* low-density a-InGaZnO4 (5.24 g/cm³) with interstitial H, site-averaged, O coordination: 1 In + 1 Ga + 2 Zn: r2SCAN meta-GGA (remark: a learned potential made the glass; not checked against measurements) energy relative to the average O site (charge +1) 0.03 eV
* V_O in a-In-Ga-Zn-O (In:Ga:Zn = 1:4:1), site-averaged, O coordination: 1 In + 1 Ga + 1 Zn: r2SCAN meta-GGA (remark: a learned potential made the glass; not checked against measurements) energy relative to the average O site (charge +2) -0.11 eV
* H_i in a-In-Ga-O (In:Ga = 1:1), site average, O bonded to 1×In + 3×Ga: r2SCAN meta-GGA (remark: a learned potential made the glass; not checked against measurements) energy relative to the average O site (charge +1) 0.21 eV